Crystal  Space group  System  Functional  Remark  Result
ZnBiAlSeTe3  P1  -  DFT (r2SCAN)  doubtful  hole mass (harmonic mean over directions) 0.363 m_e
Pb₃SnS₃Se  R3m  -  rSCAN  -  hole mass (harmonic mean over directions) 0.110 m_e
AgC2N3  Cmcm  -1% uniaxial strain along [001]  DFT-PBEsol  doubtful  hole mass (harmonic mean over directions) 1.165 m_e
In₂Al₄P₅Sb  P3m1  -  DFT-PBEsol  doubtful: the gap is so narrow that the bands may be inverted  hole mass (harmonic mean over directions) 0.270 m_e
alpha-Bi₂SeO₅  -  +1.8% shear, axes [001] and [100]  rVV10  -  hole mass (harmonic mean over directions) 1.576 m_e; energy relative to the unstrained cell 0.450 meV/atom; shear stress 0.486 GPa
C₄H₄N₆S₂  C2/c  at 4 gigapascals  rVV10  -  hole mass (harmonic mean over directions) 2.078 m_e
Si₃C₄  C2/m  -  DFT (r2SCAN)  -  hole mass (harmonic mean over directions) 0.433 m_e
MgZnPbTiO₆  R3  -  r2SCAN+rVV10  -  hole mass (harmonic mean over directions) 1.952 m_e